Q: What does DFT-HSE06 give for PdTeBrCl [P-1]?
A: The theoretical band gap E_g is 1.2 eV.

Q: What does DD-RSH-CAM with spin-orbit coupling give for thorite (ThSiO4)?
A: The theoretical band gap E_g is 8.7 eV.

Q: What does DFT-r2SCAN give for perovskite CaFeO3 [Pnma, no. 62]?
A: The theoretical band gap E_g is 0.0 eV.

Q: What does DFT-HSE06 give for strontium gold sulfide (SrAu2S2) [I41/amd, no. 141]?
A: The theoretical band gap E_g is 2.6 eV.